* NbSiC2 (space group P3m1): GGA-PBE density of states within about 0.2 eV of the Fermi level 0.240 states/eV per atom
* MnZn intermetallic (space group Pm-3m), ε_biax = -1% in the (110) plane: WC density of states within about 0.2 eV of the Fermi level 0.488 states/eV per atom, mean Fermi velocity 2.915 10⁵ m/s, spin polarisation near the Fermi level -52.19 %, largest spin moment on one atom 2.847 μB, energy relative to the unstrained cell 1.768 meV/atom, mean in-plane stress, positive in tension -2.863 GPa [expt.: unstrained Mn0.50Zn0.50 (alloy, β1, CsCl type, Pm-3m): ordered moment 3.4 μB (for Mn, canted, total Mn moment, neutron diffraction)]
* Si2CGe (space group P3m1), ε_biax = -1% in the (10-10) plane: LDA density of states within about 0.2 eV of the Fermi level 0.236 states/eV per atom, energy relative to the unstrained cell 2.023 meV/atom, mean in-plane stress, positive in tension -2.467 GPa
* AgGaSn2O6 (space group R3): GGA-PBE (remark: doubtful) density of states within about 0.2 eV of the Fermi level 0.058 states/eV per atom
* AlBSb2 (space group R3m): SCAN density of states within about 0.2 eV of the Fermi level 0.024 states/eV per atom
* B2 PdTi (space group Pm-3m): rSCAN density of states within about 0.2 eV of the Fermi level 1.416 states/eV per atom, mean Fermi velocity 3.826 10⁵ m/s
* vanadium nitride VN (space group F-43m): GGA-PBEsol density of states within about 0.2 eV of the Fermi level 0.976 states/eV per atom, mean Fermi velocity 2.442 10⁵ m/s, energy relative to the rocksalt structure 206.0 meV/atom
* copper zinc oxide Cu3ZnO4 (space group Pm-3m): r²SCAN density of states within about 0.2 eV of the Fermi level 0.567 states/eV per atom
* zirconium titanium nitride Zr3TiN4 (space group P4/mmm), ε_biax = +0.75% in the (001) plane: LAK density of states within about 0.2 eV of the Fermi level 0.373 states/eV per atom
* B2 FeCo (space group Pm-3m): GGA-PBE density of states within about 0.2 eV of the Fermi level 0.719 states/eV per atom, mean Fermi velocity 3.431 10⁵ m/s, spin polarisation near the Fermi level -61.62 %, shear modulus (Hill average) 92.27 GPa, Young's modulus (Hill average) 238.5 GPa, elastic constant C11 265.1 GPa
* TiNbCo4Al2 intermetallic (space group Pmm2), +1% axial strain in the [001] direction: GGA-PBEsol density of states within about 0.2 eV of the Fermi level 0.953 states/eV per atom, energy relative to the unstrained cell 0.544 meV/atom, uniaxial stress, positive in tension 1.291 GPa
* Ti5C2N3 (space group I4/mmm), ε_biax = -0.5% in the (110) plane: GGA-PBEsol density of states within about 0.2 eV of the Fermi level 0.329 states/eV per atom, energy relative to the unstrained cell 1.086 meV/atom, mean in-plane stress, positive in tension -3.539 GPa
* BiAuAsBr (space group R3m), uniaxial ε_[1-100] = +1.6%, ε⊥ = 0: PBE+D3(BJ) density of states within about 0.2 eV of the Fermi level 0.118 states/eV per atom, energy relative to the unstrained cell 1.576 meV/atom, uniaxial stress, positive in tension 1.191 GPa
* hafnium tin sulfide HfSnS4 (space group P-4m2): SCAN (remark: doubtful) density of states within about 0.2 eV of the Fermi level 0.065 states/eV per atom
* tantalum niobium carbide Ta2NbC3 (space group Immm), lattice fixed to that of Ta2VC3: GGA-PBE density of states within about 0.2 eV of the Fermi level 0.287 states/eV per atom
* ZrMoC2 (space group R-3m): RPBE density of states within about 0.2 eV of the Fermi level 0.331 states/eV per atom, mean Fermi velocity 4.828 10⁵ m/s